CrHf$_4$NbN$_6$ [#164], uniaxial [0001] strain of +1.2% by PBEsol (remark: doubtful) => elastic strain energy 1.548 meV/atom
TiMoN$_2$ [#166] by LDA => electronic DOS in a window of about ±0.2 eV centered on the Fermi energy 0.537 states/eV per atom, ⟨v$_F$⟩ 5.515 10⁵ m/s